Computed values

At the rev-vdW-DF2 level, Ge3As2Te6 (space group R-3m) shows a calculated energy band gap of 0.2 eV.
According to r²SCAN, Fe31Ge (space group Fm-3m) has a site magnetic moment (max.) of 2.82 μB, a magnetic polarization J of 2.50 T, a magnitude of the spin polarization at the Fermi level of 63 % and an energy change from FM to the most stable non-FM ordering of 80 meV per magnetic atom.